First-principles data

Σ = 11 (332) boundary in molybdenum with sulfur segregated to both the large-volume and the small-volume substitutional site by DFT-r2SCAN -> per-defect segregation energy -1.84 eV, GB excess volume 1.54 Å, GB resistance-area product (RA) 1.759 fΩ m²
boron diffusion via Si⁰-Si³⁺-O in the rough Si(001)/SiO2 interface model (entry 61, d(Si-Si) = 2.32 Å, ∠Si-O-Si = 171°) by DFT-HSE06 -> energy difference for the hop (final minus initial) -0.122 eV, diffusion barrier 0.955 eV
B hopping along Ge(for Si²⁺)-N(for O)-Si²⁺ at a Si(001)/SiO2 interface, model A (across 14: Si-O-Si 142°) at +7.0% strain by HSE06 (VASP, on relaxed structures) -> energy difference for the hop (final minus initial) 0.549 eV, diffusion barrier 2.22 eV
As in a void on the film side of the a-Ti0.50Si0.50/Si interface (wide sample 2, site 3, coordinated by 1 Ti and 6 Si) by r2SCAN (VASP, relaxed) -> ΔE_seg (bulk reference) -0.939 eV, ΦBn shift -0.00778 eV, excess volume introduced by the dopant 20.8 Å3
C hopping along C(for Si²⁺)-O-Si⁴⁺ at a Si(001)/SiO2 interface, model A (across 3: Si-O-Si 126°) by PET-MAD (a learned potential) -> formation energy with respect to the atom in crystalline silicon 1.58 eV, energy difference for the hop (final minus initial) 1.10 eV
O on Pt(111) by r2SCAN (our DFT code) -> energy of adsorption of oxygen at 1/4 ML surface coverage -1.36 eV, adsorption energy of oxygen on increasing the coverage from 1/4 to 1/2 ML -0.753 eV, work function change at 1/4 ML 0.15 eV, surface-normal vibrational wavenumber of O at 1/4 ML 464 cm^-1
Si hopping along C(for Si³⁺)-O-Si⁴⁺ at a Si(001)/SiO2 interface, model A (across 5: Si-O-Si 134°) by PET-MAD (a learned potential) -> formation energy with respect to the atom in crystalline silicon 1.65 eV, energy difference for the hop (final minus initial) 1.55 eV
a Σ5(210) grain boundary in Ir with P in hole 1 by PET-MAD (a learned potential, grain ang: 18, relaxed ang: 12) -> per-defect segregation energy -1.59 eV, GB energy -0.113 J/m², GB excess volume 0.825 Å
a Σ9(114) grain boundary in Mo with O in hole 1 and O for its tight atom by PET-MAD (a learned potential) -> per-defect segregation energy -2.42 eV, GB energy -1.83 J/m², GB excess volume 0.844 Å
O hopping along Si⁰-Si³⁺-O at a Si(111)/SiO2 interface, model E (entry 33: Si-Si 2.43 Å, Si-O-Si 131°) by DFT-HSE06 -> formation energy with respect to the atom in crystalline silicon -2.01 eV, energy difference for the hop (final minus initial) 6.56 eV, diffusion barrier 7.20 eV
substitutional P on Ge site 4 of plane 3, with 3 Ge and 1 Si nearest neighbors, in sample 4 of an amorphous Ti0.50(Si,Ge)0.50 contact to Si0.5Ge0.5 by HSE06 + spin-orbit coupling -> ΔE_seg (bulk reference) -0.494 eV, ΦBn shift -0.390 eV
F2(H3C)Si-OCF3 undergoing exchange with HCOF by CCSD(T) at the basis limit -> energy barrier 1.425 eV, E(products) − E(reactants) -0.425 eV
Cu Σ17(223) GB with interstitial S (site 1), a loose-site vacancy and a tight-site vacancy by PET-MAD (a learned potential) -> per-defect segregation energy -0.734 eV, GB excess volume 0.875 Å
chemisorbed O on 1 ML Pd/Au(111) by r2SCAN (VASP, four layers) -> energy of adsorption of oxygen at 1/4 ML surface coverage -1.51 eV, adsorption energy of oxygen on increasing the coverage from 1/4 to 1/2 ML -1.12 eV, differential Ead of O (θ from 1/2 to 1 ML) 0.198 eV
Si hopping along Si⁴⁺-O-Si⁴⁺ in amorphous SiO2 with an oxygen vacancy (across 27: Si-O-Si 132°) at -5.0% strain by DFT-HSE06 -> formation energy with respect to the atom in crystalline silicon 2.83 eV, energy difference for the hop (final minus initial) -0.372 eV
P for Si in plane 3 (site 1, with 4 Si as neighbours) at a contact of amorphous Ti0.33Si0.67 on Si, sample 3 by HSE06 + spin-orbit coupling -> ΔE_seg (bulk reference) -0.643 eV, ΦBn shift -0.791 eV
the insertion of GaBr into Cl3Si-SnH3 by MP2 (Psi4) -> insertion TS energy relative to isolated reactants 144.88 kJ mol⁻¹, E(products) − E(reactants) -37.74 kJ mol⁻¹, S–T gap of the attacking species 335.18 kJ mol⁻¹
interstitial In in the amorphous film of an a-Ti0.50(Si,Ge)0.50/Si0.5Ge0.5 contact (site 2, 3 Ge and 4 Si neighbors, sample 15) by PET-MAD (a learned potential, unrelaxed) -> ΔE_seg (bulk reference) 0.586 eV
formation of H3C–CBr2–SnH3 from CBr2 and H3C–SnH3 by insertion by OrbMol (a learned potential, on PBE0 structures) -> insertion TS energy relative to isolated reactants 29.67 kJ mol⁻¹, E(products) − E(reactants) -305.98 kJ mol⁻¹, S–T gap of the attacking species 67.54 kJ mol⁻¹
Σ19(331) grain boundary in Cu with Si for its tight atom, in a 2-fold cell by PET-MAD (a learned potential) -> per-defect segregation energy -0.00271 eV, GB energy 0.911 J/m², GB excess volume 0.701 Å
B-doped a-Ti0.50Si0.50/Si contact (sample 1, dopant on Si site 8 in the film, coordination 7 Ti + 1 Si) by a tunnelling model on r2SCAN (VASP, relaxed) -> base-10 logarithm of the contact resistivity in Ω·cm² -8.64
aluminum replacing silicon at site 2 (surrounded by 2 Ti and 2 Si) in atomic plane 1 of sample 10 of an amorphous Ti0.50Si0.50 contact on silicon by HSE06 + spin-orbit coupling -> ΔE_seg (bulk reference) -1.41 eV, ΦBn shift 0.201 eV
a Σ13(510) grain boundary in W with Si in hole 1 and its roomy atom taken out by r2SCAN (our DFT code, on a learned potential's structure, transmission mesh ang: 180) -> GB resistance-area product (RA) 1.533 fΩ m²
sulfur replacing silicon at site 1 (surrounded by 3 Ti and 3 Si) in atomic plane 1 of sample 26 of an amorphous Ti0.50Si0.50 contact on silicon by r2SCAN (VASP, relaxed) -> ΔE_seg (bulk reference) -2.28 eV, ΦBn shift 0.0566 eV, excess volume introduced by the dopant 0.119 Å3
O/Mo(1 ML)/Pt(111) (ε = +5%) by PET-MAD (a learned potential) -> energy of adsorption of oxygen at 1/4 ML surface coverage -5.86 eV, adsorption energy of oxygen on increasing the coverage from 1/4 to 1/2 ML -5.77 eV, differential Ead of O (θ from 1/2 to 1 ML) -4.90 eV, surface-normal vibrational wavenumber of O at 1/4 ML 483 cm^-1
isolated H2(H3C)Si–OSiF3 molecule by CCSD(T) at the basis limit -> Si–O bond dissociation energy 6.160 eV, energy of reaction with atomic F -0.551 eV
Si hopping along Si²⁺-O-Ge(for Si³⁺) at a Si(001)/SiO2 interface, model A (across 18: Si-O-Si 144°) at +0.7% strain by PET-MAD (a learned potential) -> energy difference for the hop (final minus initial) -0.649 eV, diffusion barrier 0.365 eV
selenium replacing germanium at site 3 (surrounded by 2 Ti and 4 Ge) in atomic plane 1 of sample 2 of an amorphous Ti0.50Ge0.50 contact on germanium by PET-MAD (a learned potential, unrelaxed) -> ΔE_seg (bulk reference) -1.46 eV
O2 on Zn(0001) at an oxygen coverage of 1/2 ML by PET-MAD (a learned potential) -> O2 dissociation activation energy Ea 0.00 eV, energy change on dissociative chemisorption of O2 -9.61 eV
insertion reaction of BCl with the H3Ge-Cl bond by MP2 (Psi4) -> precursor complex binding energy 8.96 kJ mol⁻¹, insertion TS energy relative to isolated reactants 33.59 kJ mol⁻¹, E(products) − E(reactants) -287.60 kJ mol⁻¹
oxygen adsorbed on a single atomic layer of rhenium over platinum on palladium (111) subjected to -4% strain by PET-MAD (a learned potential) -> energy of adsorption of oxygen at 1/4 ML surface coverage -4.11 eV, adsorption energy of oxygen on increasing the coverage from 1/4 to 1/2 ML -3.92 eV, differential Ead of O (θ from 1/2 to 1 ML) -3.68 eV, surface-normal vibrational wavenumber of O at 1/4 ML 568 cm^-1
O on Ru–Os–Ru(0001) by PET-MAD (a learned potential) -> energy of adsorption of oxygen at 1/4 ML surface coverage -3.38 eV, adsorption energy of oxygen on increasing the coverage from 1/4 to 1/2 ML -3.41 eV, differential Ead of O (θ from 1/2 to 1 ML) -2.33 eV, surface-normal vibrational wavenumber of O at 1/4 ML 505 cm^-1